anation of aqueous [CoCl2(H2O)4] by Cl⁻ to give [CoCl3(H2O)3]⁻ and H2O by LC-ωPBE-D3(BJ)/SMD//B3LYP-D4 with no outer waters (remark: the same calculation in ωB97M-V/SMD missed its lab check; the method's mean absolute error on like measurements is 8.8 log units) => log K for binding at 25 °C 4.6
reaction [In(NH3)5(H2O)]³⁺ + NH3 ⇌ [In(NH3)6]³⁺ + H2O in aqueous solution by r2SCAN-D4/SMD//B3LYP-D4 with no outer waters (remark: the same calculation in ωB97M-V/SMD missed its lab check; the method's mean absolute error on like measurements is 8.8 log units) => log K for binding at 25 °C 4.4
[Ni(H2O)6]^2+ + C3H4N2 <=> [Ni(C3H4N2)(H2O)5]^2+ + H2O (aqueous), ligand, in any protonation state: imidazole by LC-ωPBE-D3(BJ)/SMD//B3LYP-D4 with no outer waters (remark: the same calculation in ωB97M-V/SMD missed its lab check; the method's mean absolute error on like measurements is 8.8 log units) => log K for binding at 25 °C 7.0
the aqueous equilibrium [Pd(H2O)4]²⁺ + C2H3N3 ⇌ [Pd(C2H3N3)(H2O)3]²⁺ + H2O, ligand, in any protonation state: 1,2,4-triazole by ωB97M-V/SMD//B3LYP-D4 with 12 explicit outer waters plus a DLPNO-CCSD(T) correction found without them (remark: the same calculation in ωB97M-V/SMD missed its lab check; the method's mean absolute error on like measurements is 2.3 log units; a structure keeps a stray imaginary mode) => log K for binding at 25 °C 10.2
formation of [Ru(HPO4)(H2O)5]⁺ and H2O from [Ru(H2O)6]³⁺ and HPO4²⁻ in aqueous solution, ligand, in any protonation state: phosphate by r2SCAN-D4/SMD//B3LYP-D4 with 12 explicit outer waters (remark: the same calculation in ωB97M-V/SMD missed its lab check; the method's mean absolute error on like measurements is 1.9 log units) => log K for binding at 25 °C 9.1
anation of aqueous [ScF3(H2O)3] by F⁻ to give [ScF4(H2O)2]⁻ and H2O by LC-ωPBE-D3(BJ)/SMD//B3LYP-D4 with no outer waters (remark: the same calculation in ωB97M-V/SMD missed its lab check; the method's mean absolute error on like measurements is 8.8 log units) => log K for binding at 25 °C 14.0
the aqueous equilibrium [Co(H2O)6]²⁺ + C3H6NO2⁻ ⇌ [Co(C3H6NO2)(H2O)4]⁺ + 2 H2O, ligand, in any protonation state: L-alaninate by ωB97M-V/SMD//B3LYP-D4 with 12 explicit outer waters (remark: this method missed its lab check; the method's mean absolute error on like measurements is 1.8 log units) => log K for binding at 25 °C 7.9, Δ_rG° at 25 °C -45.3 kJ/mol
[Al(H2O)6]^3+ + C7H3NO4^2- = [Al(C7H3NO4)(H2O)3]^+ + 3 H2O (aqueous), ligand, in any protonation state: dipicolinate by r2SCAN-D4/SMD//B3LYP-D4 with 12 explicit outer waters (remark: the same calculation in ωB97M-V/SMD missed its lab check; the method's mean absolute error on like measurements is 1.9 log units; a structure keeps a stray imaginary mode) => log K for binding at 25 °C 12.3
C2H2N3⁻ binding to [Cu(H2O)4]⁺ in water to give [Cu(C2H2N3)(H2O)2] with release of 2 H2O, ligand, in any protonation state: 1,2,3-triazole by PBE0-D3(BJ)/SMD//B3LYP-D4 with 12 explicit outer waters (remark: the same calculation in ωB97M-V/SMD missed its lab check; the method's mean absolute error on like measurements is 2.2 log units) => log K for binding at 25 °C 9.9
reaction [In(H2O)6]³⁺ + N2H4 ⇌ [In(N2H5)(OH)(H2O)4]³⁺ + H2O in aqueous solution, ligand, in any protonation state: hydrazine by r2SCAN-D4/SMD//B3LYP-D4 with 12 explicit outer waters (remark: the same calculation in ωB97M-V/SMD missed its lab check; the method's mean absolute error on like measurements is 1.9 log units) => log K for binding at 25 °C 1.8
the aqueous equilibrium [Ni(H2O)6]²⁺ + SO4²⁻ ⇌ [Ni(SO4)(H2O)5] + H2O, ligand, in any protonation state: sulfate by r2SCAN-D4/SMD//B3LYP-D4 with 12 explicit outer waters (remark: the same calculation in ωB97M-V/SMD missed its lab check; the method's mean absolute error on like measurements is 1.9 log units) => log K for binding at 25 °C 5.0
the aqueous equilibrium [Zn(H2O)6]²⁺ + C4H4NO2⁻ ⇌ [Zn(C4H4NO2)(H2O)5]⁺ + H2O, ligand, in any protonation state: succinimidate by ωB97M-V/SMD//B3LYP-D4 with 12 explicit outer waters (remark: this method missed its lab check; the method's mean absolute error on like measurements is 1.8 log units; a structure keeps a stray imaginary mode) => log K for binding at 25 °C 4.7, Δ_rG° at 25 °C -26.6 kJ/mol
binding of F⁻ to [Sr(H2O)9]²⁺ in water to give [SrF(H2O)7]⁺ and 2 H2O by PBE0-D3(BJ)/SMD//B3LYP-D4 with 12 explicit outer waters (remark: the same calculation in ωB97M-V/SMD missed its lab check; the method's mean absolute error on like measurements is 2.2 log units) => log K for binding at 25 °C 4.8
reaction [Ru(H2O)6]²⁺ + C2H4NO2⁻ ⇌ [Ru(C2H4NO2)(H2O)4]⁺ + 2 H2O in aqueous solution, ligand, in any protonation state: glycinate by PBE0-D3(BJ)/SMD//B3LYP-D4 with no outer waters (remark: the same calculation in ωB97M-V/SMD missed its lab check; the method's mean absolute error on like measurements is 8.8 log units) => log K for binding at 25 °C 20.6
the aqueous equilibrium [Cu(H2O)4]⁺ + C3H4N2 ⇌ [Cu(C3H4N2)(H2O)3]⁺ + H2O, ligand, in any protonation state: pyrazole by DLPNO-CCSD(T)/CBS//B3LYP-D4 plus ωB97M-V/SMD solvation with no outer waters (remark: the same calculation in ωB97M-V/SMD missed its lab check; the method's mean absolute error on like measurements is 9.5 log units) => log K for binding at 25 °C 6.3
reaction of [Cd(H2O)7]²⁺ with C2O4²⁻ in water to give [Cd(C2O4)(H2O)4] and 3 H2O, ligand, in any protonation state: oxalate by ωB97M-V/SMD//B3LYP-D4 with no outer waters (remark: this method missed its lab check; the method's mean absolute error on like measurements is 8.1 log units) => log K for binding at 25 °C 12.2, Δ_rG° at 25 °C -69.5 kJ/mol
aqueous complexation reaction [Cr(H2O)6]³⁺ + H2PO4⁻ = [Cr(H2PO4)(H2O)5]²⁺ + H2O, ligand, in any protonation state: phosphate by r2SCAN-D4/SMD//B3LYP-D4 with no outer waters (remark: the same calculation in ωB97M-V/SMD missed its lab check; the method's mean absolute error on like measurements is 8.8 log units) => log K for binding at 25 °C 12.1
formation of [Ga(C2H3O3)(H2O)4]²⁺ and 2 H2O from [Ga(H2O)6]³⁺ and C2H3O3⁻ in aqueous solution, ligand, in any protonation state: glycolate by DLPNO-CCSD(T)/CBS//B3LYP-D4 plus ωB97M-V/SMD solvation with no outer waters (remark: the same calculation in ωB97M-V/SMD missed its lab check; the method's mean absolute error on like measurements is 9.5 log units) => log K for binding at 25 °C 14.3
stepwise complex formation [GaF4(H2O)2]⁻ + F⁻ ⇌ [GaF5(H2O)]²⁻ + H2O in water by PBE0-D3(BJ)/SMD//B3LYP-D4 with 12 explicit outer waters (remark: the same calculation in ωB97M-V/SMD missed its lab check; the method's mean absolute error on like measurements is 2.2 log units) => log K for binding at 25 °C -3.0
binding of NO3⁻ to [Au(H2O)2]⁺ in water to form [Au(NO3)(H2O)] and H2O, ligand, in any protonation state: nitrate by PBE0-D3(BJ)/SMD//B3LYP-D4 with 12 explicit outer waters (remark: the same calculation in ωB97M-V/SMD missed its lab check; the method's mean absolute error on like measurements is 2.2 log units) => log K for binding at 25 °C 0.0
[Pb(H2O)6]^2+ + C2H3N3 <=> [Pb(C2H3N3)(H2O)5]^2+ + H2O (aqueous), ligand, in any protonation state: 1,2,4-triazole by ωB97M-V/SMD//B3LYP-D4 with 12 explicit outer waters (remark: this method missed its lab check; the method's mean absolute error on like measurements is 1.8 log units) => log K for binding at 25 °C 2.9, Δ_rG° at 25 °C -16.7 kJ/mol
[Ni(C2H3N3)(H2O)5]^2+ + C2H3N3 <=> [Ni(C2H3N3)2(H2O)4]^2+ + H2O (aqueous), ligand, in any protonation state: 1,2,4-triazole by LC-ωPBE-D3(BJ)/SMD//B3LYP-D4 with no outer waters (remark: the same calculation in ωB97M-V/SMD missed its lab check; the method's mean absolute error on like measurements is 8.8 log units) => log K for binding at 25 °C 3.0
formation of [Y(C2O4)(H2O)7]⁺ and H2O from [Y(H2O)8]³⁺ and C2O4²⁻ in aqueous solution, ligand, in any protonation state: oxalate by ωB97M-V/SMD//B3LYP-D4 with no outer waters (remark: this method missed its lab check; the method's mean absolute error on like measurements is 8.1 log units) => log K for binding at 25 °C 12.8, Δ_rG° at 25 °C -73.0 kJ/mol
reaction [Ni(H2O)6]²⁺ + C8H4O4²⁻ ⇌ [Ni(C8H4O4)(H2O)5] + H2O in aqueous solution, ligand, in any protonation state: phthalate by ωB97M-V/SMD//B3LYP-D4 with 12 explicit outer waters (remark: this method missed its lab check; the method's mean absolute error on like measurements is 1.8 log units) => log K for binding at 25 °C 7.7, Δ_rG° at 25 °C -44.2 kJ/mol
aqueous equilibrium [Ni(H2O)6]²⁺ + P2O7⁴⁻ ⇌ [Ni(P2O7)(H2O)4]²⁻ + 2 H2O, ligand, in any protonation state: pyrophosphate by ωB97M-V/C-PCM//B3LYP-D4 with no outer waters (remark: the same calculation in ωB97M-V/SMD missed its lab check) => log K for binding at 25 °C 43.0
displacement of one H2O from [Ni(H2O)6]²⁺(aq) by H2NSO3⁻(aq) to form [Ni(H2NSO3)(H2O)5]⁺(aq), ligand, in any protonation state: sulfamate by PBE0-D3(BJ)/SMD//B3LYP-D4 with no outer waters (remark: the same calculation in ωB97M-V/SMD missed its lab check; the method's mean absolute error on like measurements is 8.8 log units; a structure keeps a stray imaginary mode) => log K for binding at 25 °C 5.0
aqueous-phase equilibrium with reactants [Ag(H2O)4]⁺ + C2H8N2 and products [Ag(C2H8N2)(H2O)2]⁺ + 2 H2O, ligand, in any protonation state: ethylenediamine by ωB97M-V/SMD//B3LYP-D4 with 12 explicit outer waters (remark: this method missed its lab check; the method's mean absolute error on like measurements is 1.8 log units; a structure keeps a stray imaginary mode) => log K for binding at 25 °C 4.8, Δ_rG° at 25 °C -27.5 kJ/mol
[Bi(H2O)8]^3+ + SO4^2- = [Bi(SO4)(H2O)6]^+ + 2 H2O (aqueous), ligand, in any protonation state: sulfate by PBE0-D3(BJ)/SMD//B3LYP-D4 with no outer waters (remark: the same calculation in ωB97M-V/SMD missed its lab check; the method's mean absolute error on like measurements is 8.8 log units) => log K for binding at 25 °C 15.5
Ni(NO3)2(H2O)4(aq) + NO3⁻ = Ni(NO3)3(H2O)3⁻ + H2O, ligand, in any protonation state: nitrate by ωB97M-V/C-PCM//B3LYP-D4 with no outer waters (remark: the same calculation in ωB97M-V/SMD missed its lab check) => log K for binding at 25 °C 1.0
the aqueous equilibrium [Bi(HO2)2(H2O)4]⁺ + HO2⁻ ⇌ [Bi(HO2)2(H2O2)(OH)] + 3 H2O, ligand, in any protonation state: peroxide by r2SCAN-D4/SMD//B3LYP-D4 with no outer waters (remark: the same calculation in ωB97M-V/SMD missed its lab check; the method's mean absolute error on like measurements is 8.8 log units) => log K for binding at 25 °C 17.6
aqueous equilibrium [In(H2O)6]³⁺ + CN⁻ ⇌ [In(CN)(H2O)6]²⁺, ligand, in any protonation state: cyanide by r2SCAN-D4/SMD//B3LYP-D4 with 12 explicit outer waters (remark: the same calculation in ωB97M-V/SMD missed its lab check; the method's mean absolute error on like measurements is 1.9 log units) => log K for binding at 25 °C 4.9
formation of [IrCl2(H2O)4]⁺ from [IrCl(H2O)5]²⁺ and Cl⁻ in water with loss of H2O by r2SCAN-D4/SMD//B3LYP-D4 with no outer waters (remark: the same calculation in ωB97M-V/SMD missed its lab check; the method's mean absolute error on like measurements is 8.8 log units; a structure keeps a stray imaginary mode) => log K for binding at 25 °C 13.1